{"formula": "Cu2VTeS3", "sg": "Cm, #8", "case": "+1.5% isotropic strain within the (001) plane", "xc": "HSE06+D3(BJ)", "average DOS within approximately ±0.2 eV of the Fermi level [states/eV per atom]": 0.339, "strain energy per atom [meV per atom]": 2.688, "average in-plane stress (σxx + σyy)/2 (tensile > 0) [GPa]": 1.384}